GGA-PBEsol predicts that CuAg [R-3m] has a heat of formation of 0.13 eV per atom.